Simulation summary

formula & symmetry & case & theory & remark & result \\
\hline
TiPdCuIn & F-43m & neutral point defect Ti$_{Pd}$, 32-atom cell & HSE06 hybrid DFT & - & density of states N(E) averaged over approximately E$_F$ ± 0.4 eV 0.536 states/eV per atom \\
La2MnZnN & P4/mmm & - & DFT-LDA & - & density of states N(E) averaged over approximately E$_F$ ± 0.4 eV 0.707 states/eV per atom; highest spin moment of any atom 3.235 μB \\
Nb$_3$Rh & Pm-3n & - & optB88-vdW & - & density of states N(E) averaged over approximately E$_F$ ± 0.4 eV 0.951 states/eV per atom \\
CoNi$_2$Cu$_3$Al$_6$ & Cmmm & neutral point defect Al$_{Cu}$ (next to 8 Al, 3 Cu and 3 Ni), 24-atom cell & DFT (PBEsol) & - & density of states N(E) averaged over approximately E$_F$ ± 0.4 eV 0.286 states/eV per atom; net spin magnetic moment per cell 0.000 μB; highest spin moment of any atom 0.000 μB \\
Nb$_5$CrCN$_5$ & Pm & point defect Sb$_{Nb}$ (site 5 of 5), 1 in 10 & HSE06 hybrid DFT & not the ground state & density of states N(E) averaged over approximately E$_F$ ± 0.4 eV 0.229 states/eV per atom; degree of spin polarisation around E$_F$ 2.89 %; net spin magnetic moment per cell 6.318 μB; highest spin moment of any atom 3.038 μB \\
cesium rubidium mercury fluoride CsRbHgF6 & P3m1 & - & r2SCAN meta-GGA & - & density of states N(E) averaged over approximately E$_F$ ± 0.4 eV 0.602 states/eV per atom \\
Zr$_4$TaN$_4$ & I4/m & neutral point defect V$_{Zr}$, 36-atom cell & HSE06 hybrid DFT & - & density of states N(E) averaged over approximately E$_F$ ± 0.4 eV 0.296 states/eV per atom \\
Mg$_2$WPd$_9$ & P4/mmm & - & WC & - & density of states N(E) averaged over approximately E$_F$ ± 0.4 eV 0.681 states/eV per atom \\
V$_2$Mo$_{13}$ & P-1 & - & HSE06 hybrid DFT & - & density of states N(E) averaged over approximately E$_F$ ± 0.4 eV 0.414 states/eV per atom \\
Zr$_4$SnC$_2$Se & P-6m2 & neutral point defect Se$_{C}$, 32-atom cell & BEEF-vdW & doubtful & density of states N(E) averaged over approximately E$_F$ ± 0.4 eV 0.340 states/eV per atom \\
Si$_5$C & P2/m & neutral point defect V$_{Si}$ (site 1 of 5), 24-atom cell & GFN1-xTB (tight binding) & - & density of states N(E) averaged over approximately E$_F$ ± 0.4 eV 0.322 states/eV per atom \\
ScPd$_6$Sn$_2$ & P-62m & neutral point defect O$_{i}$, 27-atom cell & HISS & - & density of states N(E) averaged over approximately E$_F$ ± 0.4 eV 0.238 states/eV per atom \\
Ti4AuSiN2 & P-6m2 & neutral Si-on-Au antisite, 32-atom cell & DFT (PBEsol) & - & density of states N(E) averaged over approximately E$_F$ ± 0.4 eV 0.524 states/eV per atom \\
Ba$_2$WInO$_6$ & Fm-3m & point defect Cs$_{Ba}$, 1 in 8 & SG4 & - & density of states N(E) averaged over approximately E$_F$ ± 0.4 eV 0.539 states/eV per atom \\
IrAg2Zn5 & C2/m & neutral N interstitial, 32-atom cell & r2SCAN meta-GGA & - & density of states N(E) averaged over approximately E$_F$ ± 0.4 eV 0.263 states/eV per atom \\
Fe$_2$Se$_3$ & R-3c & - & DFT (PBEsol) & - & density of states N(E) averaged over approximately E$_F$ ± 0.4 eV 0.849 states/eV per atom \\
YCo2Si2 & I4/mmm & neutral Co vacancy, 25-atom cell & r2SCAN meta-GGA & - & density of states N(E) averaged over approximately E$_F$ ± 0.4 eV 0.490 states/eV per atom \\
PbSn2HgTe4 & P2/m & - & optPBE-vdW & - & density of states N(E) averaged over approximately E$_F$ ± 0.4 eV 0.369 states/eV per atom \\
RuZnCd$_5$ & Immm & - & DFT-LDA & - & density of states N(E) averaged over approximately E$_F$ ± 0.4 eV 0.409 states/eV per atom \\
MnAl & Pm-3m & point defect In$_{Mn}$, 1 in 16 & r2SCAN meta-GGA & - & density of states N(E) averaged over approximately E$_F$ ± 0.4 eV 0.493 states/eV per atom; degree of spin polarisation around E$_F$ -45.59 %; highest spin moment of any atom 3.475 μB \\
ZrHg & P4/mmm & - & r2SCAN meta-GGA & - & density of states N(E) averaged over approximately E$_F$ ± 0.4 eV 0.909 states/eV per atom \\
Ba$_2$CuO$_3$ & Immm & point defect N$_{O}$ (next to 1 Cu), 16.7% N & r2SCAN meta-GGA & - & density of states N(E) averaged over approximately E$_F$ ± 0.4 eV 0.280 states/eV per atom \\
ScHfSb & P4/nmm & neutral point defect Ar$_{i}$, 24-atom cell & r2SCAN meta-GGA & - & density of states N(E) averaged over approximately E$_F$ ± 0.4 eV 0.654 states/eV per atom \\
Rh$_3$Ga$_4$ & R-3m & point defect Ir$_{Rh}$ (14-fold site), 1 in 12 & r2SCAN+SOC & - & density of states N(E) averaged over approximately E$_F$ ± 0.4 eV 0.414 states/eV per atom \\
Ge$_4$Bi$_3$InTe$_{10}$ & Pm & neutral point defect V$_{Te}$ (site 5 of 10), 36-atom cell & r2SCAN+rVV10 & - & density of states N(E) averaged over approximately E$_F$ ± 0.4 eV 0.227 states/eV per atom \\
MgCoAs & Pnma & - & DFT-LDA & - & density of states N(E) averaged over approximately E$_F$ ± 0.4 eV 0.620 states/eV per atom \\
Rh3Bi2S2 & R-3m & - & HSE06 hybrid DFT & - & density of states N(E) averaged over approximately E$_F$ ± 0.4 eV 0.472 states/eV per atom \\
LaAuAs & P3m1 & neutral point defect V$_{La}$, 27-atom cell & MGGAC & - & density of states N(E) averaged over approximately E$_F$ ± 0.4 eV 0.453 states/eV per atom \\
Hf$_2$WTiC$_4$ & R3m & point defect P$_{C}$ (next to 3 Hf and 3 W), 1 in 16 & HSE06 hybrid DFT & - & density of states N(E) averaged over approximately E$_F$ ± 0.4 eV 0.143 states/eV per atom \\
Mg$_2$YPd$_4$Al & R-3m & point defect La$_{Y}$, 1 in 4 & DFT (PBEsol) & - & density of states N(E) averaged over approximately E$_F$ ± 0.4 eV 0.409 states/eV per atom \\
Y5Si3 & P63/mcm & Cu substituting for Si, 1 in 12 & DFT (PBEsol) & - & density of states N(E) averaged over approximately E$_F$ ± 0.4 eV 0.771 states/eV per atom \\
Rh$_3$Se$_8$ & R-3 & point defect Ga$_{Rh}$, 1 in 9 & vdW-DF-cx & - & density of states N(E) averaged over approximately E$_F$ ± 0.4 eV 0.351 states/eV per atom \\